{"compound": "the gas-phase ligand exchange B(CH2CH3)(CH3)2 + Zn(C2H5)2 → B(CH2CH3)2(CH3) + Zn(C2H5)(CH3)", "method": "r2SCAN-D4//ωB97X-D3(BJ)", "remark": "not checked against measurements", "enthalpy change at 298 K from the separated reactants to the singlet activated complex of step 1 of 2 [kJ/mol]": 7.6}
{"compound": "SiH₃N(CH₃)₂* → SiH₂N(CH₃)₂* + H* on tetragonal WSi₂(112), Si-terminated, 4.0 N(CH₃)₂ nm⁻² precoverage", "system": "surface cell area 1.24 nm²", "method": "harmonic transition-state theory on optB88-vdW//rev-vdW-DF2", "remark": "the same calculation in rev-vdW-DF2 missed its lab check on clean surfaces' barriers; may be too fast, as any rise to the separated fragments isn't counted", "log10(k1/s⁻¹), forward step, T = 200 °C": -2.8, "log10(k1/s⁻¹), forward step, T = 300 °C": -0.3, "log10(k1/s⁻¹), forward step, T = 400 °C": 1.4, "log10(sr) at 300 °C, with sr the reactive sticking coefficient without blocking by the layer": -12.5}
{"compound": "AlN(0001) partially F-terminated, 3 F to every 4 top-layer Al", "system": "recoil ejection of F from the surface, PKA: outermost F with 1 F–Al bond to the surface, direction: outward normal, cell: 1.00 nm², temperature: 0 K", "method": "r²SCAN", "r(F–Al) of the bond to the substrate prior to the kick [Å]": 1.68, "atoms-in-molecules (AIM) charge on the kicked F before the impulse [e]": -0.87, "mean Bader charge on the bonded Al neighbors before the kick [e]": 2.42}
{"compound": "one In adatom at the triangular-microfaceted B step of the Hf(0001) surface", "method": "RPBE", "energy at the lower step edge relative to the terrace [eV]": -0.441}
{"compound": "hydroxylated β-Ga₂O₃(010) surface with 5.8 terminal and 5.8 bridging OH groups per nm²", "system": "surface Ga atom (bonded to 3 O, and to 2 F of the adsorbate; 1.5 Å below the adsorbate-free surface's top heavy atom) beside reacted MoF6 (split into F5MoO (with O from the slab, on Ga) and F (on Ga)), adsorbed at a surface density of 0.73 × 10¹⁴ per cm²", "method": "r2SCAN ΔSCF on r2SCAN+rVV10 geometries", "remark": "its lab check passed, but had no case like this; its calibration, in a metal, may not carry over; other products may be lower", "EB(Ga 2p3/2) (adsorbate-free surface E_vac = 0, calibrated to one experimental line) [eV]": 1122.90}
{"compound": "adsorbed SiCl₂F₂ on Ni–Si-terminated NiSi(010) (lattice constants ordered b < a < c)", "method": "RPBE//rev-vdW-DF2", "remark": "the same calculation in rev-vdW-DF2 missed its lab check", "adsorption energy, with more negative values meaning stronger binding [eV]": 0.22, "formation energy referenced to gas-phase HF, SiH₄, HCl and H₂ [eV]": -3.47}
{"compound": "amorphous In-Ga-Zn oxide (In:Ga:Zn = 4:1:1)", "system": "Ga atom (neighbours O at 1.91, 1.94, 2.01 and 2.08 Å; H at 1.55 Å; nearest metal In at 3.04 Å; 1.55 Å from the defect) at interstitial H (charge -1; as H on metal; nearest metals Ga at 1.6 Å, In at 2.8 Å, In at 3.1 Å, In at 3.3 Å and Ga at 3.3 Å)", "method": "HSE06 ΔSCF on r2SCAN geometries", "remark": "not checked against measurements; a learned potential made the glass; usually not the lowest form at this charge; without the cell's charged background, about 0.2 eV higher per unit of positive charge", "ΔBE(Ga 2p) relative to the Ga mean in the defect-free film [eV]": -0.75}
{"compound": "β-Si₃N₄", "system": "As_{Si}, charge state -3, As relaxed off-center, resembling an interstitial–vacancy pair", "method": "r2SCAN + T-matrix", "remark": "not checked against measurements; the defect's scattering is probably a little low; a charged defect's resonance can depend on the cell's size; this method makes the pure crystal's conductivity far too high", "frequency of the lowest phonon-scattering resonance, sharp or broad, determined from scattering phase shifts [THz]": 3.1}